Ge(100)-(2×1), with one OH and one H on each dimer, and every OH on the same side of the row, recoil ejection of H from the surface, kick along the outward normal to the H atom, which has 1 H-O bond to the surface and is outermost, 1.28 nm² cell at 0 K, one trajectory after a recoil of 5.664 eV | r2SCAN molecular dynamics | local magnetic moment in the atomic spheres of the H at 1.72 fs 0.00 μB | local magnetic moment in the atomic spheres of the H at 3.96 fs 0.00 μB | local magnetic moment in the atomic spheres of the H at 8.47 fs 0.33 μB | local magnetic moment in the atomic spheres of the H at 14.99 fs 0.38 μB | local magnetic moment in the atomic spheres of the H at 22.67 fs 0.38 μB
clean InAs(001)(2×4)-β2, reaction H2(g) → H* + H* (dissociative adsorption) at the two atoms of one dimer (bare As and bare As), upper dimer, 2.96 nm² supercell | transition-state theory on r2SCAN+rVV10 (remark: this method missed its lab check on barriers) | log10 of the number of barrier crossings per second per free site from the gas at 1 Torr, 400 °C -11.5 | log10 of the number of barrier crossings per second per free site from the gas at 1 Torr, 550 °C -8.5 | log10 of the number of barrier crossings per second per free site from the gas at 1 Torr, 700 °C -6.4
In-Ga-Zn oxide (amorphous, 5:1:3 metal atomic ratio), O atom (bonded to 3 In and 1 Zn; 3.64 Å from the defect) at an O vacancy (charge +2; the missing O was bonded to 2 In and 2 Zn; nearest metals Zn at 2.4 Å, In at 2.6 Å, Zn at 2.6 Å, In at 2.7 Å and In at 3.3 Å) | LAK on r2SCAN geometries (remark: such values missed their lab check; a learned potential made the glass; includes a lasting rearrangement of the glass; the sign means little, as η is near 1) | C_Q (e²qQ/h) of ¹⁷O 3.20 MHz
initially bare monoclinic HfO2(-111), after adding 10.7 HF per nm², one impact of a neutral 50 eV Ar atom, projectile launched perpendicular to the surface, aimed to miss hydrogen 0.3 Å deep by 1.26 Å and fluorine 0.2 Å deep by 1.79 Å, 0 K substrate, depths taken from the highest host atom, negative above it | r2SCAN molecular dynamics (remark: one trajectory, not a mean) | instantaneous separation r between the projectile and its nearest neighbour at 0.8 fs 3.11 angstrom | instantaneous separation r between the projectile and its nearest neighbour at 5 fs 2.53 angstrom | instantaneous separation r between the projectile and its nearest neighbour at 9.2 fs 1.99 angstrom | instantaneous separation r between the projectile and its nearest neighbour at 13.5 fs 1.58 angstrom | instantaneous separation r between the projectile and its nearest neighbour at 17.9 fs 1.52 angstrom | instantaneous separation r between the projectile and its nearest neighbour at 22.5 fs 1.74 angstrom
elementary step BN(C(CH3)(NCH3))(CH3)* → B* + Me-amd* over Co(0001), Me-amd: N,N'-dimethylacetamidinate | harmonic transition-state theory on RPBE//rev-vdW-DF2 | base-10 logarithm of the forward reaction rate constant in s⁻¹ at 200 °C -8.2 | base-10 logarithm of the forward reaction rate constant in s⁻¹ at 300 °C -4.6 | base-10 logarithm of the forward reaction rate constant in s⁻¹ at 400 °C -2.1 | log10 of the reverse rate coefficient in s⁻¹ per surface site at 300 °C, for unit coverages of the reacting species 10.0
bare cubic TaN(100), distorted, B atom (bonded to 4 H and B; one of 2 alike) of intact adsorbed B2H6, coverage 0.65 per nm² | r2SCAN on r2SCAN+rVV10 geometries (remark: the thin slab distorts; the surface is metastable, as it has a lower form; at best metastable, as a reacted form is lower) | B Bader charge (ground state) 1.76 e | Bader charge on B in the core-hole state, including the charge of the hole -0.30 e | number of electrons gained by the adsorbate on core-hole formation from Bader analysis, which overestimates the charge transfer 1.07
diffusion of the pair of substitutional S and a vacancy on Al sites along the (211) twin boundary in θ-CuAl2 | DFT-PBEsol (remark: not checked against measurements) | segregation energy of the defect from the CuAl2 lattice interior (negative = trapped at the boundary) -0.57 eV
Ge(001) with an overlayer of GeO2, Ge atom (bonded to 3 O at 1.88 to 1.92 Å; 1.6 Å from the defect's centre; 5.1 Å into the amorphous GeO2 from the interface) at an O vacancy (charge 0; 4.9 Å into the amorphous GeO2 from the interface) in a stack | r2SCAN ΔSCF on HSE06 geometries (remark: atoms' shifts narrowly missed their lab check; one small model of the interface; atoms move off their sites; without the defect, a final state kept from drawing electrons into an empty level) | ΔEB(Ge 2p) relative to the same atom in the defect-free system -2.49 eV
H3O⁺-mediated hydrolytic cleavage of the Si-O linkage in Si(OH)3-OSi(CH3)3, a cluster model for a silylated oxide or low-k dielectric film, in water, 1 M etchant, 3 more waters treated explicitly, associative channel | r2SCAN-D4/SMD//B3LYP-D4 (remark: this method missed its lab check; probably too high, as the hydronium must stay beside the bond) | ΔG(separated reactants → reactant complex) at 25 °C 23.1 kJ mol⁻¹ | ΔGIM relative to the sum of the isolated reactants (adduct intermediate, T = 25 °C) 85.4 kJ mol⁻¹ | Gibbs free energy of TS2 (Si–O bond cleavage with H transfer) relative to the separated reactants at 25 °C 82.9 kJ mol⁻¹ | Gibbs free energy of the product complex relative to the separated reactants at 25 °C 41.3 kJ mol⁻¹
fourth intermediate in the aqueous cleavage of the Si-O bond of Si(NH2)3-OSiH3 (a cluster model of silicon oxynitride) by H2PO4⁻, 3 further explicit waters, etchant at 1 mol/L, associative path; at this point: adduct | ωB97M-V/SMD//B3LYP-D4 | Wiberg index of the scissile Si–O bond to the leaving group 0.57 | IAO atomic charge at the Si centre 1.76 e | net atomic charge of the leaving O from IAO population analysis -1.05 e
reaction Ti(CH3CH(CH2)O)(CH3CH(CH3)O)3* → Ti(CH3CH(CH3)O)3* + CH3CH(CH2)O* on Si/Ti-terminated Ti5Si3(0001) | RPBE//rev-vdW-DF2 (remark: this method puts whole depositions too far uphill; the program warned about an electronic state) | reaction energy relative to isolated adsorbed species, without coadsorbate interactions -1.06 eV
aqueous-phase rupture of the Ti–N linkage in Ti(OH)3-NH2, a molecular model of surface-oxidised titanium nitride, by H2O2 whose O–O bond stays unbroken, 3 additional explicit waters, etchant concentration 1 mol/L, via initial coordination of the entering group to the metal | ωB97M-V/SMD//B3LYP-D4 (remark: this method missed its lab check; the metal has fewer neighbors than in many solids, so may react far more easily than its film; the metal may hold too few waters; ωB97M-V's barriers on metals are below measured ones) | continuum solvation term of the activation Gibbs energy ΔG‡ at 25 °C -6.1 kJ mol⁻¹ | ΔZPE term of the free-energy barrier ΔG‡ at 25 °C -5.3 kJ mol⁻¹ | thermal enthalpy part of the Gibbs energy barrier at 25 °C 0.8 kJ mol⁻¹ | entropic component of the activation free energy (−TΔS, 25 °C) -1.8 kJ mol⁻¹
aqueous conversion of [MoO(C3H2O4)(OH)(H2O)2] (distorted octahedral, doublet, ligand bound by 2 carboxyl O) to [MoO(C3H2O4)(OH)(H2O)] (trigonal bipyramidal, doublet, ligand bound by 2 carboxyl O), balanced by liquid water; ligand, in any protonation state: malonate | PBE0-D3(BJ)/SMD//B3LYP-D4 with no outer waters (remark: not checked against measurements) | standard ΔG at 25 °C 1.0 kJ mol⁻¹
initially bare α-Al2O3(1-102) with 0.8 × 10¹⁴ O atoms/cm² each replaced by 2 F, 1.22 nm² slab cell | r2SCAN+rVV10 | broken back-bond count per simulation cell 0
zero-bias junction of FE Hf0.5Zr0.5O2(001) (Pca2_1) with O-terminated IrO2(100) on both sides, 8 cation planes thick, ordered alloy, rutile IrO2 strained to fit the film, abrupt single-domain model, polarization counted from cubic fluorite, with 1 O added for each outermost cation at its top interface, polarized toward the top interface | RPBE on r2SCAN+rVV10 geometries (remark: not checked against measurements; carriers spilled into the film in r2SCAN+rVV10, so barriers and fields reflect a pinned band edge, not the interface; the reference film became distorted at an interface) | top-interface n-type SBH change from its stoichiometric value 3.09 eV
In-Ga-Zn oxide (amorphous, 2:1:3 metal atomic ratio), O atom (bonded to 2 In and 2 Zn; 2.63 Å from the defect) at an O vacancy holding two H (charge 0; as two H on metals; the missing O was bonded to 3 In and 1 Zn; nearest metals In at 2.0 Å, In at 2.1 Å, Zn at 2.5 Å, In at 2.6 Å and Zn at 3.2 Å) | LAK on r2SCAN geometries (remark: such values missed their lab check; a learned potential made the glass) | C_Q (e²qQ/h) of ¹⁷O -2.68 MHz
In-Ga-Zn oxide (amorphous, 5:1:6 metal atomic ratio), O atom (bonded to 4 In; 2.99 Å from the defect) at an O vacancy (charge +2; the missing O was bonded to 2 In and 2 Zn; nearest metals Zn at 2.1 Å, In at 2.2 Å, In at 2.6 Å, Zn at 2.8 Å and Zn at 3.1 Å) | HSE06 on r2SCAN geometries (remark: such values missed their lab check; a learned potential made the glass) | C_Q (e²qQ/h) of ¹⁷O -3.39 MHz
second transition structure along the aqueous reaction pathway for water-induced Si–O scission in SiO2 modeled as a Si(OH)2F-OSi(OH)3 cluster, 1 further explicit water, in pure water, associative path; at this point: 2 H transfers | ωB97M-V/SMD//B3LYP-D4 | Wiberg index of the scissile Si–O bond to the leaving group 0.52 | IAO atomic charge at the Si centre 1.92 e | net atomic charge of the leaving O from IAO population analysis -1.04 e
quartz (SiO2) [No. 154], substitutional Re impurity at the Si site, charge +1, spin 1, about C2 symmetry, nucleus: O with 2 Si at 1.60 to 1.62 Å, 4.14 Å from the atom with the most spin, mean of 2 alike | PBEsol on HSE06 geometries | a_iso(¹⁷O) -1.03 MHz | ¹⁷O dipolar hyperfine coupling T (A∥ = a_iso + 2T) -0.32 MHz | CQ(¹⁷O) -4.93 MHz | net spin within the atom's Voronoi cell 0.003 electrons
amorphous In-Zn-O with In:Zn = 2:1, In atom (bonded to 5 O; 3.26 Å from the defect) at an O vacancy (charge +2; the missing O was bonded to 1 In and 3 Zn; nearest metals Zn at 1.8 Å, Zn at 2.0 Å, In at 2.7 Å, Zn at 2.7 Å and In at 3.3 Å) | DFT-r2SCAN (remark: such values missed their lab check, which had only other elements; a learned potential made the glass) | ¹¹⁵In quadrupole coupling C_Q (eQV_zz/h) 261 MHz | ηQ 0.69
a 6-atom Sb cluster on Ru(0001), with a quarter layer of O in hcp hollows (2×2), lowest heaped or upright form | r2SCAN+rVV10 (remark: the slab's magnetism may be an artefact) | shortest Sb-Sb bond length in the cluster 3.01 angstrom | shortest distance to a surface O atom 2.50 angstrom | Bader charge transfer from the cluster to the support (positive when the cluster loses electrons) 1.41 e | Hirshfeld net spin population N↑ − N↓ of the cluster 0.0 μB | metal–support adhesion energy of the whole cluster, with the free cluster held in its adsorbed shape (positive if bound) 11.43 eV
step Al(CH3)2Cl* → Al(CH3)Cl* + CH3* on the (110) surface of NiAl, Al/Ni-terminated, precovered with 1.2 iPr-dad per nm², 1.64 nm² cell, iPr-dad: 1,4-diisopropyl-1,4-diazabutadiene | optB88-vdW//rev-vdW-DF2 (remark: the same calculation in rev-vdW-DF2 missed its lab check on clean surfaces' barriers) | activation barrier relative to the adsorbed reactant 0.55 eV | ETS relative to the gas-phase reactant -0.96 eV
amorphous In-Zn oxide (In:Zn = 1:2), O atom (bonded to 2 In and 2 Zn; 2.53 Å from the defect) at an O vacancy with one H 2.4 Å away (charge -1; as H on metal; the missing O was bonded to 2 In and 2 Zn; the metals nearest to the vacant site are In at 1.8 Å, Zn at 2.2 Å, In at 2.4 Å, Zn at 2.4 Å and Zn at 3.5 Å) | DFT-r2SCAN (remark: not checked against measurements; a learned potential made the glass; it may ionize in a larger cell; metals trap two of the electrons, and in HSE06 such forms are almost never as stable as charge +1; without the cell's charged background, about 0.2 eV higher per unit of positive charge; with the core hole its sign may differ) | initial-state O 1s core-level binding energy shift relative to the O average in the defect-free film 0.11 eV | O 1s binding energy shift without final-state effects, relative to the same atom in the absence of the defect -0.06 eV
In-Ga-Zn oxide (amorphous, 2:1:1 metal atomic ratio), Zn atom (bonded to 5 O; 3.70 Å from the defect) at an O vacancy with one H 2.1 Å away (charge -1; as H on metal; the missing O was bonded to 2 In and 1 Ga; the metals nearest to the vacant site are Ga at 1.5 Å, In at 1.7 Å, In at 2.3 Å, Ga at 3.8 Å and In at 3.9 Å) | LAK on r2SCAN geometries (remark: such values missed their lab check; a learned potential made the glass; metals trap two of the electrons, and in HSE06 such forms are almost never as stable as charge +1) | ⁶⁷Zn C_Q -10.8 MHz